Formula, Space group, Case, Functional, Bulk elastic modulus [GPa]
Pd2S3, No. 166, -, r2SCAN+rVV10, 79
AuGeSb, No. 216, -, DFT-PBEsol, 90
FeCoNi5, No. 160, -, PET-OMat-S (machine-learned potential), 174
Na2AlGaSSe3, No. 1, -, MACE-MPA-0 (machine-learned potential), 30
MnRhNiIn, No. 47, -, DFT-PBEsol, 167
Ti6Al2O, Fm-3m, on the lattice of Ti6In2O, DFT (r2SCAN), 107
TaIr2, No. 227, -, DFT-PBEsol, 325
YNi3B2, No. 191, -, DFT (r2SCAN), 200